Task: estimate the rev-vdW-DF2 result for the adsorption system BH₂OC(CH₃)(CHC(CH₃)(O)) on iridium (111) (remark: some starts fell apart, so it may be short-lived).
Answer: minimum adsorbate–surface B–Ir distance 2.14 Å, minimum adsorbate–surface H–Ir distance 1.68 Å, minimum adsorbate–surface O–Ir distance 2.12 Å, minimum adsorbate–surface C–Ir distance 2.11 Å, longest B–H bond in the adsorbed species 1.49 Å and length of the B–O bond in the adsorbed state 1.44 Å

Q: What does rev-vdW-DF2 give for atomic B adsorbed on Al/Ir-terminated IrAl(110)?
A: The minimum adsorbate–surface B–Ir distance is 1.96 Å and the minimum adsorbate–surface B–Al distance is 2.51 Å.